Task: estimate the r2SCAN+rVV10 result for Ce₃InS₈Tl₄ (R-3m, #166).
Answer: sizes of spin moments (with spin-orbit coupling, Ce) 0.93 μB and net spin moment (with spin-orbit coupling) 0.97 μB per formula unit

Task: estimate the r²SCAN result for CuFe₃ (Cmmm, #65).
Answer: interband ε2 (0.5 eV) 49, interband ε2 (0.75 eV) 34, interband ε2 (1 eV) 27, interband ε2 (1.25 eV) 21, interband ε2 (1.5 eV) 19 and interband ε2 (2 eV) 17